| Formula | Symmetry | Case | Theory | Remark | Specific surface energy [J m⁻²] |
|---|---|---|---|---|---|
| MgZrRh | Pnma, #62 | (010) slab, slab thickness = 9.4 Å | r2SCAN+SOC | doubtful: it includes the strain energy of another functional's geometry | 1.4 |